DFT results

[GGA-PBEsol] CuRb₂SbCl₆ (space group P3̄m1, no. 164): unit-cell edge length a = 7.179 Å, c = 6.071 Å, calculated density = 3.487 g/cm3, nearest-neighbor distance averaged over all atoms = 2.757 Å, shortest Sb–neighbor distance in the first coordination shell = 2.636 Å, distance from antimony to the furthest atom in its first coordination sphere = 2.636 Å